{"formula": "monoclinic LaCO", "sg": "C2/m", "xc": "DFT-PBEsol", "volume [Å³/atom]": 17}
{"formula": "Zr3TiTa6Si8", "sg": "P1", "xc": "DFT-HSE06", "volume [Å³/atom]": 16}
{"formula": "monoclinic ordered Cd0.75Zn0.25Te0.75Se0.25", "sg": "Cm", "xc": "PET-OMat-S (machine-learned potential)", "volume [Å³/atom]": 33}
{"formula": "monoclinic V9MoW", "sg": "Cm", "xc": "DFT-r2SCAN", "volume [Å³/atom]": 14}
{"formula": "monoclinic Zr6AlGa2N3", "sg": "C2/m", "xc": "WC", "volume [Å³/atom]": 16}
{"formula": "rhombohedral Y3N2", "sg": "R-3m", "xc": "PET-OMat-S (machine-learned potential)", "volume [Å³/atom]": 19}
{"formula": "tetragonal Rh5Pt2", "sg": "I4/mmm", "xc": "DFT-PBEsol", "volume [Å³/atom]": 14}
{"formula": "tetragonal TiNi3Zn2", "sg": "P4/mmm", "xc": "DFT-PBEsol", "volume [Å³/atom]": 12}